DFT results

r2SCAN+D3(BJ) gives a neutral K vacancy in Rb3KAu2Sb2 [Pm] (32-atom cell) (remark: doubtful: the moment doesn't fit the electron count, so bands are partly filled on this k-mesh) a M_tot per cell of 0.725 μ_B and a max. atomic spin moment m_s of 0.087 μ_B.
PBEsol+D3(BJ) predicts that Pb substituting for In in In2Ga4As3Sb3 [P31m] (1 in 6) (remark: doubtful) has a M_tot per cell of 0.242 μ_B and a max. atomic spin moment m_s of 0.021 μ_B.
BEEF-vdW predicts that a neutral As self-interstitial (As_i) in In6PAs2Sb3 [Cm, No. 8] (24-atom supercell) (remark: doubtful: the moment doesn't fit the electron count, so bands are partly filled on this k-mesh) has a M_tot per cell of 0.762 μ_B and a max. atomic spin moment m_s of 0.203 μ_B.
vdW-DF2 gives a N dopant on a S site (N_S) (3-fold site) in CoS2Cl2 [C2/m, No. 12] (1 out of 12) a M_tot per cell of 0.915 μ_B and a max. atomic spin moment m_s of 0.228 μ_B.
DFT (PBEsol) predicts that a neutral Nb self-interstitial (Nb_i) in ScAlNb2O8 [Cm, No. 8] (36-atom supercell) (remark: doubtful: the moment doesn't fit the electron count, so bands are partly filled on this k-mesh) has a M_tot per cell of 0.845 μ_B and a max. atomic spin moment m_s of 0.125 μ_B.
PBEsol+SOC gives a neutral In monovacancy (V_In) in InAl2BN4 [P-42m, No. 111] (32-atom supercell) a M_tot per cell of 2.999 μ_B, a max. atomic spin moment m_s of 0.437 μ_B and a largest absolute orbital contribution to an atom's magnetic moment of 0.000 μ_B.
MS-PBEl gives Sb substituting for Ni in NiCl2 [P63mc] (1 in 18) a M_tot per cell of 33 μ_B and a max. atomic spin moment m_s of 1.576 μ_B.
mTASK gives a neutral Ba vacancy in BaO6Br2 [C2/c] (36-atom cell) a M_tot per cell of 2 μ_B and a max. atomic spin moment m_s of 0.155 μ_B.
hybrid DFT (HSE06) predicts that As substituting for Se (3-fold site) in Ti4MnSe8 [R-3m] (1 in 16) has a M_tot per cell of 10.6 μ_B and a max. atomic spin moment m_s of 4.419 μ_B.
hybrid DFT (HSE06) predicts that a Fe dopant on a Pt site (Fe_Pt) in CaF2-type PtAl2 (1 out of 16) (remark: doubtful) has a M_tot per cell of 2.631 μ_B.
DFT (LDA) gives a neutral Zn vacancy (site 2 of 4) in Mg3Zn4S7 [Cm] (42-atom cell) (remark: doubtful: the moment doesn't fit the electron count, so bands are partly filled on this k-mesh) a M_tot per cell of 1.832 μ_B and a max. atomic spin moment m_s of 0.322 μ_B.
DFT (r2SCAN) gives a Se dopant on a Cl site (Se_Cl) (site 1 of 2) in Rb2ReFCl5 [I4mm, No. 107] (1 out of 20) a M_tot per cell of 9 μ_B and a max. atomic spin moment m_s of 1.614 μ_B.